Computed values

Formula & Symmetry & Functional & Photon energy at which the direct absorption coefficient reaches 1 μm⁻¹ [eV] & Computed excess of the optical onset over the energy gap [eV] & Photon energy at which the direct absorption coefficient reaches 10 μm⁻¹ [eV] & α at 589 nm (direct transitions only) [per μm] & Limiting efficiency of a 0.5-micrometre-thick solar cell based on the direct absorption spectrum [%] \\
\hline
RbLiPu2Br8 & P2/m & r²SCAN+rVV10 shifted to the HSE06 gap & 3.83 & 0.78 & 4.97 & 0.00 & 1.1 \\